DFT results

| compound | space group | case | method | remark | result |
|---|---|---|---|---|---|
| InSe (indium monoselenide) | No. 194 | started as wurtzite | r2SCAN+SOC | - | density of states within about 0.2 eV of the Fermi level 0.477 states/eV per atom; mean Fermi velocity 6.223 10⁵ m/s |
| Ba2Pt3CuSn4 | P-4m2 | +3% uniaxial strain along [001] | GGA-PBEsol | - | density of states within about 0.2 eV of the Fermi level 0.519 states/eV per atom; energy relative to the unstrained cell 5.087 meV/atom; uniaxial stress, positive in tension 2.105 GPa |
| CuNiLaSi₂ | No. 129 | - | MS-PBEl | - | density of states within about 0.2 eV of the Fermi level 0.375 states/eV per atom |
| CuAlOSe | P4/nmm | - | rev-vdW-DF2 | - | density of states within about 0.2 eV of the Fermi level 0.257 states/eV per atom |
| PbSiGe₂ | No. 38 | - | GGA-PBEsol | - | density of states within about 0.2 eV of the Fermi level 0.088 states/eV per atom |
| BiIn₃Ag₂ | No. 42 | - | BEEF-vdW | - | density of states within about 0.2 eV of the Fermi level 0.471 states/eV per atom |
| Ag₆Au₂Sb | No. 71 | - | WC | doubtful | density of states within about 0.2 eV of the Fermi level 0.259 states/eV per atom |
| ScTaCoSi2 | C2/m | - | r²SCAN | - | density of states within about 0.2 eV of the Fermi level 0.600 states/eV per atom |